formula  system  functional  remark  initial-state In 1s binding-energy shift (relative to its element's mean in the defect-free film) [eV]  initial-state In 1s binding-energy shift (relative to the same atom without the defect) [eV]
low-density amorphous InGaZnO$_4$ (5.53 g/cm³)  In atom (bonded to 5 O; 3.99 Å from the defect) at interstitial H (charge +1; as a hydroxyl; nearest metals Zn at 2.5 Å, In at 2.6 Å, Zn at 2.6 Å, Ga at 2.7 Å and Zn at 2.9 Å)  r2SCAN  not checked against measurements; a learned potential made the glass; the structure isn't a minimum in HSE06; includes a lasting rearrangement of the glass; without the cell's charged background, about 0.2 eV higher per unit of positive charge; with the core hole its sign may differ  -0.46  -0.11